At the HSE06 with spin–orbit coupling level, electron transport in AuCuSe₄ (space group P2₁/m) shows a Seebeck coefficient at 300 K and a carrier concentration of 1e+18 cm⁻³ of -384 μV K⁻¹, a Seebeck coefficient at 300 K and a carrier concentration of 1e+19 cm⁻³ of -194 μV K⁻¹ and a Seebeck coefficient at 300 K and a carrier concentration of 1e+20 cm⁻³ of -59 μV K⁻¹. At the HSE06 with spin–orbit coupling level, electrons in pyrochlore Bi2Sn2O7 (space group Fd-3m) shows a Seebeck coefficient at 300 K and a carrier concentration of 1e+18 cm⁻³ of -393 μV K⁻¹, a Seebeck coefficient at 300 K and a carrier concentration of 1e+19 cm⁻³ of -204 μV K⁻¹, a Seebeck coefficient at 300 K and a carrier concentration of 1e+20 cm⁻³ of -61 μV K⁻¹ and a Seebeck coefficient at 300 K and a carrier concentration of 1e+21 cm⁻³ of -62 μV K⁻¹. According to HSE06 with spin–orbit coupling, free holes in HfCuTlSe₃ (space group Cmcm) has a Seebeck coefficient at 300 K and a carrier concentration of 1e+18 cm⁻³ of 488 μV K⁻¹, a Seebeck coefficient at 300 K and a carrier concentration of 1e+19 cm⁻³ of 292 μV K⁻¹, a Seebeck coefficient at 300 K and a carrier concentration of 1e+20 cm⁻³ of 113 μV K⁻¹ and a Seebeck coefficient at 300 K and a carrier concentration of 1e+21 cm⁻³ of 31 μV K⁻¹. According to HSE06 with spin–orbit coupling, holes in Ba4MgSi2N6 (space group Fddd) has a Seebeck coefficient at 300 K and a carrier concentration of 1e+18 cm⁻³ of 700 μV K⁻¹, a Seebeck coefficient at 300 K and a carrier concentration of 1e+19 cm⁻³ of 502 μV K⁻¹, a Seebeck coefficient at 300 K and a carrier concentration of 1e+20 cm⁻³ of 306 μV K⁻¹ and a Seebeck coefficient at 300 K and a carrier concentration of 1e+21 cm⁻³ of 124 μV K⁻¹. At the HSE06 with spin–orbit coupling level, free holes in TiPdBa₂O₆ (space group Fm-3m) shows a Seebeck coefficient at 300 K and a carrier concentration of 1e+18 cm⁻³ of 762 μV K⁻¹, a Seebeck coefficient at 300 K and a carrier concentration of 1e+19 cm⁻³ of 564 μV K⁻¹, a Seebeck coefficient at 300 K and a carrier concentration of 1e+20 cm⁻³ of 367 μV K⁻¹ and a Seebeck coefficient at 300 K and a carrier concentration of 1e+21 cm⁻³ of 187 μV K⁻¹. According to r2SCAN with spin–orbit coupling, electron transport in Cs₂SiSe₄ (space group C2/m) has a Seebeck coefficient at 300 K and a carrier concentration of 1e+18 cm⁻³ of -605 μV K⁻¹, a Seebeck coefficient at 300 K and a carrier concentration of 1e+19 cm⁻³ of -407 μV K⁻¹, a Seebeck coefficient at 300 K and a carrier concentration of 1e+20 cm⁻³ of -212 μV K⁻¹ and a Seebeck coefficient at 300 K and a carrier concentration of 1e+21 cm⁻³ of -43 μV K⁻¹. At the HSE06 with spin–orbit coupling level, electron transport in TiSr₂O₄ (space group P2₁/c) shows a Seebeck coefficient at 300 K and a carrier concentration of 1e+18 cm⁻³ of -460 μV K⁻¹, a Seebeck coefficient at 300 K and a carrier concentration of 1e+19 cm⁻³ of -267 μV K⁻¹, a Seebeck coefficient at 300 K and a carrier concentration of 1e+20 cm⁻³ of -92 μV K⁻¹ and a Seebeck coefficient at 300 K and a carrier concentration of 1e+21 cm⁻³ of -41 μV K⁻¹. At the r2SCAN with spin–orbit coupling level, electrons in CaV2O6 (space group C2/m) shows a Seebeck coefficient at 300 K and a carrier concentration of 1e+18 cm⁻³ of -780 μV K⁻¹, a Seebeck coefficient at 300 K and a carrier concentration of 1e+19 cm⁻³ of -582 μV K⁻¹, a Seebeck coefficient at 300 K and a carrier concentration of 1e+20 cm⁻³ of -388 μV K⁻¹ and a Seebeck coefficient at 300 K and a carrier concentration of 1e+21 cm⁻³ of -208 μV K⁻¹. At the r2SCAN with spin–orbit coupling level, holes in CaCdPb (space group P-62m) (remark: The undoped crystal's own electrons and holes change the coefficient by 10 μV/K or more up to 10²⁰ per cm³ at 300 K, up to 10²¹ at 600 K and up to 10²¹ at 900 K, and the second set's often at heavier doping and lower temperature too. Those values, of which some even have their sign reversed, hang on the overlap, and on giving electrons and holes the same relaxation time. r2SCAN can close a real gap. HSE06 gives these bands no gap) shows a Seebeck coefficient at 300 K and a carrier concentration of 1e+18 cm⁻³ of -28 μV K⁻¹, a Seebeck coefficient at 300 K and a carrier concentration of 1e+19 cm⁻³ of -28 μV K⁻¹, a Seebeck coefficient at 300 K and a carrier concentration of 1e+20 cm⁻³ of -31 μV K⁻¹ and a Seebeck coefficient at 300 K and a carrier concentration of 1e+21 cm⁻³ of 2 μV K⁻¹. According to r2SCAN with spin–orbit coupling, holes in orthorhombic CaTiO3 (space group Pnma) has a Seebeck coefficient at 300 K and a carrier concentration of 1e+18 cm⁻³ of 777 μV K⁻¹, a Seebeck coefficient at 300 K and a carrier concentration of 1e+19 cm⁻³ of 579 μV K⁻¹, a Seebeck coefficient at 300 K and a carrier concentration of 1e+20 cm⁻³ of 383 μV K⁻¹ and a Seebeck coefficient at 300 K and a carrier concentration of 1e+21 cm⁻³ of 201 μV K⁻¹. According to r2SCAN with spin–orbit coupling, free holes in AgLaBaTe₂S (space group Cmcm) has a Seebeck coefficient at 300 K and a carrier concentration of 1e+18 cm⁻³ of 504 μV K⁻¹, a Seebeck coefficient at 300 K and a carrier concentration of 1e+19 cm⁻³ of 313 μV K⁻¹, a Seebeck coefficient at 300 K and a carrier concentration of 1e+20 cm⁻³ of 150 μV K⁻¹ and a Seebeck coefficient at 300 K and a carrier concentration of 1e+21 cm⁻³ of 44 μV K⁻¹. At the r2SCAN with spin–orbit coupling level, free holes in Pd₃P₂Se₆S₂ (space group P-3m1) (remark: The undoped crystal's own electrons and holes change the coefficient by 10 μV/K or more up to 10¹⁸ per cm³ at 900 K, and the second set's often at heavier doping and lower temperature too. Those values hang on the gap, and on giving electrons and holes the same relaxation time. r2SCAN usually makes a gap too narrow. HSE06 gives these bands a gap of 2.07 eV) shows a Seebeck coefficient at 300 K and a carrier concentration of 1e+18 cm⁻³ of 560 μV K⁻¹, a Seebeck coefficient at 300 K and a carrier concentration of 1e+19 cm⁻³ of 364 μV K⁻¹, a Seebeck coefficient at 300 K and a carrier concentration of 1e+20 cm⁻³ of 184 μV K⁻¹ and a Seebeck coefficient at 300 K and a carrier concentration of 1e+21 cm⁻³ of 85 μV K⁻¹. According to HSE06 with spin–orbit coupling, free holes in tetragonal MoZnSr₂O₆ has a Seebeck coefficient at 300 K and a carrier concentration of 1e+18 cm⁻³ of 723 μV K⁻¹, a Seebeck coefficient at 300 K and a carrier concentration of 1e+19 cm⁻³ of 525 μV K⁻¹, a Seebeck coefficient at 300 K and a carrier concentration of 1e+20 cm⁻³ of 329 μV K⁻¹ and a Seebeck coefficient at 300 K and a carrier concentration of 1e+21 cm⁻³ of 149 μV K⁻¹. According to r2SCAN with spin–orbit coupling, electron transport in TaTbO₄ (space group P2/c) has a Seebeck coefficient at 300 K and a carrier concentration of 1e+18 cm⁻³ of -629 μV K⁻¹, a Seebeck coefficient at 300 K and a carrier concentration of 1e+19 cm⁻³ of -432 μV K⁻¹, a Seebeck coefficient at 300 K and a carrier concentration of 1e+20 cm⁻³ of -238 μV K⁻¹ and a Seebeck coefficient at 300 K and a carrier concentration of 1e+21 cm⁻³ of -79 μV K⁻¹. According to HSE06 with spin–orbit coupling, electron transport in Sn₂SrF₆ (space group C2/c) has a Seebeck coefficient at 300 K and a carrier concentration of 1e+18 cm⁻³ of -610 μV K⁻¹, a Seebeck coefficient at 300 K and a carrier concentration of 1e+19 cm⁻³ of -413 μV K⁻¹, a Seebeck coefficient at 300 K and a carrier concentration of 1e+20 cm⁻³ of -222 μV K⁻¹ and a Seebeck coefficient at 300 K and a carrier concentration of 1e+21 cm⁻³ of -71 μV K⁻¹. At the r2SCAN with spin–orbit coupling level, free holes in VSrAsO₆ (space group P-31c) (remark: The holes are so heavy that they may hop rather than move in bands, which the calculation assumes) shows a Seebeck coefficient at 300 K and a carrier concentration of 1e+18 cm⁻³ of 774 μV K⁻¹, a Seebeck coefficient at 300 K and a carrier concentration of 1e+19 cm⁻³ of 576 μV K⁻¹, a Seebeck coefficient at 300 K and a carrier concentration of 1e+20 cm⁻³ of 378 μV K⁻¹ and a Seebeck coefficient at 300 K and a carrier concentration of 1e+21 cm⁻³ of 190 μV K⁻¹. According to HSE06 with spin–orbit coupling, free holes in Sn₃Ba₅ (space group I4/mcm) has a Seebeck coefficient at 300 K and a carrier concentration of 1e+18 cm⁻³ of 47 μV K⁻¹, a Seebeck coefficient at 300 K and a carrier concentration of 1e+19 cm⁻³ of 51 μV K⁻¹, a Seebeck coefficient at 300 K and a carrier concentration of 1e+20 cm⁻³ of 64 μV K⁻¹ and a Seebeck coefficient at 300 K and a carrier concentration of 1e+21 cm⁻³ of 4 μV K⁻¹. At the r2SCAN with spin–orbit coupling level, holes in K2AgVS4 (space group Fddd) shows a Seebeck coefficient at 300 K and a carrier concentration of 1e+18 cm⁻³ of 595 μV K⁻¹, a Seebeck coefficient at 300 K and a carrier concentration of 1e+19 cm⁻³ of 398 μV K⁻¹, a Seebeck coefficient at 300 K and a carrier concentration of 1e+20 cm⁻³ of 208 μV K⁻¹ and a Seebeck coefficient at 300 K and a carrier concentration of 1e+21 cm⁻³ of 67 μV K⁻¹. According to HSE06 with spin–orbit coupling, free holes in Zn₄O₃S (space group I-42m) has a Seebeck coefficient at 300 K and a carrier concentration of 1e+18 cm⁻³ of 680 μV K⁻¹, a Seebeck coefficient at 300 K and a carrier concentration of 1e+19 cm⁻³ of 482 μV K⁻¹, a Seebeck coefficient at 300 K and a carrier concentration of 1e+20 cm⁻³ of 287 μV K⁻¹ and a Seebeck coefficient at 300 K and a carrier concentration of 1e+21 cm⁻³ of 118 μV K⁻¹. At the HSE06 with spin–orbit coupling level, holes in BaV2O6 (space group C222) shows a Seebeck coefficient at 300 K and a carrier concentration of 1e+18 cm⁻³ of 662 μV K⁻¹, a Seebeck coefficient at 300 K and a carrier concentration of 1e+19 cm⁻³ of 463 μV K⁻¹, a Seebeck coefficient at 300 K and a carrier concentration of 1e+20 cm⁻³ of 266 μV K⁻¹ and a Seebeck coefficient at 300 K and a carrier concentration of 1e+21 cm⁻³ of 80 μV K⁻¹. At the HSE06 with spin–orbit coupling level, electrons in Pb2ZrTiO6 (space group Cm) shows a Seebeck coefficient at 300 K and a carrier concentration of 1e+18 cm⁻³ of -491 μV K⁻¹, a Seebeck coefficient at 300 K and a carrier concentration of 1e+19 cm⁻³ of -295 μV K⁻¹, a Seebeck coefficient at 300 K and a carrier concentration of 1e+20 cm⁻³ of -122 μV K⁻¹ and a Seebeck coefficient at 300 K and a carrier concentration of 1e+21 cm⁻³ of -37 μV K⁻¹. At the HSE06 with spin–orbit coupling level, free holes in TlKO₂ (space group R-3m) shows a Seebeck coefficient at 300 K and a carrier concentration of 1e+18 cm⁻³ of 741 μV K⁻¹, a Seebeck coefficient at 300 K and a carrier concentration of 1e+19 cm⁻³ of 544 μV K⁻¹, a Seebeck coefficient at 300 K and a carrier concentration of 1e+20 cm⁻³ of 356 μV K⁻¹ and a Seebeck coefficient at 300 K and a carrier concentration of 1e+21 cm⁻³ of 193 μV K⁻¹. At the r2SCAN with spin–orbit coupling level, free holes in wurtzite-derived MgGeN₂ shows a Seebeck coefficient at 300 K and a carrier concentration of 1e+18 cm⁻³ of 546 μV K⁻¹, a Seebeck coefficient at 300 K and a carrier concentration of 1e+19 cm⁻³ of 350 μV K⁻¹, a Seebeck coefficient at 300 K and a carrier concentration of 1e+20 cm⁻³ of 174 μV K⁻¹ and a Seebeck coefficient at 300 K and a carrier concentration of 1e+21 cm⁻³ of 85 μV K⁻¹. According to HSE06 with spin–orbit coupling, electron transport in Al₂GeO₅ (space group Cmcm) has a Seebeck coefficient at 300 K and a carrier concentration of 1e+18 cm⁻³ of -390 μV K⁻¹, a Seebeck coefficient at 300 K and a carrier concentration of 1e+19 cm⁻³ of -201 μV K⁻¹ and a Seebeck coefficient at 300 K and a carrier concentration of 1e+20 cm⁻³ of -62 μV K⁻¹.